Task: estimate the rev-vdW-DF2 result for N3 Nb2 Zr1 (#164).
Answer: density of states within about 0.2 eV of the Fermi level 0.457 states/eV per atom

Task: estimate the PBE result for Pt1 Si4 Zr1 (#38).
Answer: density of states within about 0.2 eV of the Fermi level 0.470 states/eV per atom

Q: What does PBE give for rutile IrO2 (-3% uniaxial strain along [001])?
A: The density of states within about 0.2 eV of the Fermi level is 0.473 states/eV per atom.

Task: estimate the PBEsol result for ordered Ga0.75Al0.25Sb0.75As0.25 (#160) (remark: doubtful).
Answer: density of states within about 0.2 eV of the Fermi level 0.031 states/eV per atom

Q: What does LDA give for La1 Y1 (#187) (+3.6% biaxial strain in the (0001) plane) (remark: doubtful)?
A: The density of states within about 0.2 eV of the Fermi level is 1.780 states/eV per atom and the energy relative to the unstrained cell is 16.86 meV/atom.

Q: What does PBE give for ordered CrW0.5Mo0.5N2 (#25) (+1.5% biaxial strain in the (001) plane)?
A: The density of states within about 0.2 eV of the Fermi level is 0.548 states/eV per atom, the spin polarisation near the Fermi level is 40.36 % and the largest spin moment on one atom is 1.638 μB.

Task: estimate the PBEsol result for orthorhombic Cu2GeSe3 (Imm2) (-0.5% biaxial strain in the (001) plane).
Answer: density of states within about 0.2 eV of the Fermi level 0.148 states/eV per atom and energy relative to the unstrained cell 0.365 meV/atom

Q: What does LDA (VWN) give for Nb1 S2 Se2 Sn1 (#156) (+1.6% biaxial strain in the (0001) plane)?
A: The density of states within about 0.2 eV of the Fermi level is 0.459 states/eV per atom.